DFT results

formula & space group & system & theory & calculated band gap [eV] \\
\hline
Mg1 S3 Se3 Zn5 & P3m1 & +2.4% biaxial strain in the (0001) plane, other dimensions held & DFT-PBEsol & 1.5 \\